DFT results

## a-HfO2 (6.7 OH/nm²), tetrakis(dimethylamido)hafnium adsorbed on a full inhibitor layer of CF3C2H4SH (bound by CF3C2H4SH + OH* → C3H4SF3* + H2O; 3.3 per nm²), simulation cell cross-section 1.19 nm²
transition-state theory on HSE06-D3(BJ)//r2SCAN+rVV10 results
remark: not checked against measurements; one patch of a glass that a learned potential made; with estimated vibrations
Arrhenius parameter Ea of molecular desorption at 250 °C: 0.70 eV
log10 of the rate coefficient for molecular desorption in s⁻¹ at 150 °C: 10.7
log10 of the rate coefficient for molecular desorption in s⁻¹ at 250 °C: 12.4